Computed values

According to r2SCAN+rVV10, ordered Hg0.75Cd0.25O (C2) has a bulk modulus B of 57 GPa.
According to r2SCAN+rVV10, AlCdMg2LiS5 (Cc) has a density ρ of 2.71 g/cc, an E_hull (compound itself excluded from the hull) of 48 meV atom⁻¹ and an E_coh per atom of 3.94 eV/atom.
According to DFT-r2SCAN, CuPd2Ta (P4/mmm) has a computed band-gap energy of 0.00 eV.
According to DFT-HSE06, Bi3YO6 (R-3) has a computed minimum direct band gap of 3.62 eV.
According to r2SCAN+rVV10, TaIn6Ni12Te12 (P2_1/m) has a magnetic moment per atom of 0.00 Bohr magnetons per atom.
At the DFT-r2SCAN level, AlZr3Ge2Si3 (Cmcm) shows an average volume per atom of 17.4 Å³/atom.
At the HSE06+D3 level, Na2Cd2S3 (R-3m) shows an average volume per atom of 19.7 Å³/atom.
According to RPBE, the (111) surface of FeBe2 (Fd-3m) has a DFT (RPBE) adsorption energy for N* of -0.68 eV.
According to DFT-r2SCAN, Hf2N2Te (P6_3/mmc) has a rigidity modulus of 69 GPa and an E-modulus of 179 GPa.
At the DFT-HSE06 level, Mg2PtSn2O8 (C2/m) shows a magnetic moment per atom of 0.00 Bohr magnetons per atom.
At the HSE06+D3 level, InSiSe3 (P-31m) shows an average volume per atom of 23.6 Å³/atom.
According to DFT-r2SCAN, Ti3La2O9 (I4/mcm) has a rigidity modulus of 77 GPa and an E-modulus of 205 GPa.
According to DFT-r2SCAN, the (01-12) surface plane of AlOsRu6Ti6 (R-3) has a surface energy of 3.08 J/m^2.
At the r2SCAN+rVV10 level, ordered CdTe0.5S0.5 (R3m) shows an average volume per atom of 29.6 Å³/atom.
At the DFT-r2SCAN level, the (10-14) surface plane of Sc2AsS (R-3m) (remark: on (10−14), N next to Sc, H to As and Sc) shows an activation barrier E_a for NH3(ads) dissociation calculated with the r2SCAN functional of 1.60 eV, a dissociative adsorption barrier of gas-phase NH3 (r2SCAN) of 0.66 eV, a r2SCAN energy of NH3 fragments coadsorbed on neighboring sites of 0.60 eV and a r2SCAN transition-state energy for NH3 dissociation of 0.66 eV.
According to DFT-r2SCAN, iridium(VI) oxide (IrO3) (Im-3) has a largest atom-resolved magnetic moment of 0.56 Bohr magnetons, a magnetisation μ_0M of 0.41 T, an abs((N_↑ − N_↓)/(N_↑ + N_↓)) at E_F of 4 % and an energy gain of the FM state over the most stable alternative spin configuration of 23.2 meV per magnetic atom.
According to r2SCAN+rVV10, the (010) surface plane of thorium monosilicide (ThSi) (Cmcm) has a work function Φ of 2.84 eV.
According to DFT-r2SCAN, SnZr18As9Te17 (P3m1) has a density ρ of 6.21 g/cc, an E_hull (compound itself excluded from the hull) of 38 meV atom⁻¹, an E_coh per atom of 4.91 eV/atom and a D(E_F) of 0.39 per eV per atom.
At the DFT-HSE06 level, CaPtMoO6 (P312) shows a computed band-gap energy of 2.72 eV.
At the DFT-r2SCAN level, the (210) surface plane of WTaK2O6 (Fm-3m) shows a surface energy of 1.33 J/m^2.
According to DFT-r2SCAN, V7Gd8O24 (P-1) has a density ρ of 7.35 g/cc and an E_hull (compound itself excluded from the hull) of 28 meV atom⁻¹.
At the DFT-PBEsol level, GaOsMo5Si (P4mm) shows a rigidity modulus of 115 GPa and an E-modulus of 300 GPa.
According to DFT-r2SCAN, chromium diarsenide (CrAs2) (C2/m) (without spin polarization) has a bulk modulus B of 138 GPa.
According to DFT-r2SCAN, Pt6Y2K (P-3m1) has a computed band-gap energy of 0.00 eV.